DFT results

Task: estimate the r²SCAN+rVV10//rev-vdW-DF2 result for the decomposition of surface-bound CH2CNC to surface-bound CHCNC and hydrogen adatom on Ru(10-15) (remark: not checked against measurements).
Answer: Δ$_r$E for separately adsorbed species -0.17 eV

Q: What does r²SCAN+rVV10//rev-vdW-DF2 give for the reaction MoCp2* → Mo(cyclo[CCHCHCHCH])(Cp)* + H* on Mo(111) (remark: this method puts whole depositions too far uphill)?
A: The Δ$_r$E for separately adsorbed species is -0.24 eV.